DFT results

## Zr8AlIn [P4/m]
HSE06 hybrid DFT results
remark: without LO-TO splitting
highest-frequency Γ mode without LO–TO splitting: 298 cm-1